With r2SCAN on r2SCAN+rVV10 geometries, we obtain for a polar o-phase (Pca21) Hf0.5Zr0.5O2 (010) film with 6 layers of metal ions and vacuum on both sides (polar axis c, Hf and Zr in alternate planes, 1 × (3 O replaced by 2 N) on each face per 27 Å² cell) (remark: not checked against measurements; the bare film is only metastable) an energy change from the bare film (per 3 O replaced by 2 N, taking up NH3 and giving off H2O, negative if favorable) of 5.026 eV. With DFT-r2SCAN, we obtain for an O atom (bonded to 2 Ga and 1 Zn; 2.48 Å from the defect) at an O vacancy holding two H (charge +2; as one H on metal and a hydroxyl; the missing O was bonded to 2 Ga and 1 Zn; nearest metals Ga at 1.8 Å, Ga at 2.1 Å, Zn at 2.5 Å, Ga at 2.9 Å and Ga at 3.1 Å) in amorphous Ga-Zn oxide (Ga:Zn = 5:1) (remark: such values missed their lab check; a learned potential made the glass) a quadrupole coupling C_Q of ¹⁷O of 5.29 MHz and a field-gradient asymmetry η of 0.84. Calculations on niobium on the zinc site in ZnTe (zinc telluride) [F-43m, #216] with r2SCAN+rVV10 (remark: the spin is unsure) yield a unpaired electrons (charge +1) of 2, a unpaired electrons (charge 0) of 3, a unpaired electrons (charge -1) of 4, a local moment on the Nb atom (charge +1, in its PAW sphere) of 1.45 μB, a local moment on the Nb atom (charge 0, in its PAW sphere) of 1.86 μB and a local moment on the Nb atom (charge -1, in its PAW sphere) of 2.16 μB. Calculations on a free-standing 0.78 nm diameter [001] nanowire of TiSi2 (titanium disilicide) [Cmcm, #63] (12 atoms per unit cell, composition Ti4Si8, T = 300 K, transport along the wire axis) with PBEsol on rescaled r2SCAN geometries (remark: not checked against measurements) yield a ballistic conductance (Fermi level shifted by -0.2 eV) of 3.52 G₀, a ballistic conductance (Fermi level shifted by -0.1 eV) of 3.53 G₀, a ballistic conductance (Fermi level shifted by +0.1 eV) of 3.17 G₀ and a ballistic conductance (Fermi level shifted by +0.2 eV) of 3.44 G₀. With r2SCAN on HSE06 geometries, we obtain for aluminum on the lanthanum site neighboring zirconium on the lanthanum site in hexagonal lanthanum sesquioxide [P-3m1, #164] (charge 0, spin 1/2, about Cs symmetry, nucleus: La with 7 O at 2.40 to 2.65 Å, 4.01 Å from the atom with the most spin, mean of 2 alike) (remark: hardly checked against measurements for such a metal; this charge is never the stable one; the isotropic part lacks core polarization) an isotropic ¹³⁹La hyperfine coupling a of 18.7 MHz and an axial ¹³⁹La hyperfine coupling b (A∥ = a + 2b) of 0.79 MHz. With DFT-HSE06, we obtain for arsenic on the nitrogen site neighboring manganese on the gallium site in wurtzite gallium mononitride (charge -1, spin 5/2, about C3v symmetry, nucleus: Ga with 4 N at 1.96 to 1.98 Å, 5.66 Å from the atom with the most spin) (remark: the isotropic part lacks core polarization) an isotropic ⁶⁹Ga hyperfine coupling a of -1.99 MHz and an axial ⁶⁹Ga hyperfine coupling b (A∥ = a + 2b) of 0.20 MHz. Calculations on In4 adsorbed on clean wurtzite ZnO(10-10) (lowest-energy structure lying parallel to the surface) with r2SCAN+rVV10 yield a shortest In-In distance within the cluster of 3.02 Å, a shortest distance to a surface O atom of 2.22 Å, a net Bader charge on the cluster of 1.36 e, a net Hirshfeld spin moment on the cluster of 0.0 μB and an adhesion energy against the free cluster frozen in this shape (positive if bound) of 5.55 eV. Calculations on interstitial C near the interface of nitrided SiO2 on the polar faces of 4H-SiC (1.2 Å into the amorphous SiO2 from interface 1, the Si face, (0001), of 4H-SiC against nitrided SiO2, bonded to 1 C + 1 H at charge +2, bonded to 1 C + 1 H + 2 Si at charge -2, Fermi level at the VBM of 4H-SiC, against graphite) with HISS (remark: one site in one model; the defect moves or rebonds away from this site; not checked against measurements) yield a formation energy (charge +1) of -0.67 eV, a formation energy (charge 0) of 0.71 eV, a formation energy (charge -1) of 4.27 eV and a formation energy (charge -2) of 7.85 eV.